Compound & Symmetry & Method & Remark & Harmonic mean of the directional hole effective masses [mₑ] \\
\hline
NbIn₂SbO₈ & P2, #3 & PBEsol & doubtful & 1.857 \\